Calculated properties

Q: What does HSE06 give for the $\mathrm{Al_{Hf}}$-$\mathrm{W_{Hf}}$ associate in HfO$_{4}$Zr in Pc (polar orthorhombic phase, Hf and Zr in alternate (001) planes, charge -2, spin 3/2, about C1 symmetry, nucleus: Zr with 7 O at 2.04 to 2.24 Å, 3.39 Å from the atom with the most spin)?
A: The site spin magnetisation (Voronoi-cell integration) is 0.008 electrons, the atomic s spin population ρ$_{s}$ (PAW sphere) is 0.004 electrons and the d-projected spin magnetization within the atom's PAW sphere is 0.006 electrons.

Task: estimate the HSE06 ΔSCF on r²SCAN geometries result for an O atom (neighbours Ga at 1.92 Å (which has 6 O), In at 2.03 Å (4 O), In at 2.20 Å (6 O); 3.03 Å from the defect) at an O vacancy (charge 0; the missing O was bonded to 1 In and 2 Ga; nearest metals In at 1.3 Å, Ga at 1.6 Å, In at 3.5 Å, Ga at 3.5 Å and Ga at 3.5 Å) in amorphous In-Ga-O with In:Ga = 1:1 (remark: not checked against measurements; a learned potential made the glass; includes a lasting rearrangement of the glass).
Answer: ΔE$_{B}$(O 1s) with respect to the pristine-film O average -0.43 eV

Q: What does ωB97X-D3(BJ) give for the gas-phase protolysis MoO2(acac)2 + CH3CH(CH3)OH → MoO2(CH3CH(CH3)O)(acac) + Hacac (Hacac: acetylacetone (enol), acac: acetylacetonate)?
A: The ΔS of reaction at 1 bar and 298 K is 16.8 J/(mol K) and the reaction zero-point energy change ΔE$_{ZPE}$ is 0.7 kJ/mol.

Task: estimate the r2SCAN result for polar orthorhombic (Pca21) ZrO$_{2}$ ((101) film at 0% biaxial strain, uniform polarization reversal with the polar and spacer layers swapping roles) (remark: not checked against measurements; another path to the same state is lower).
Answer: polarization reversal barrier 57.3 meV per formula unit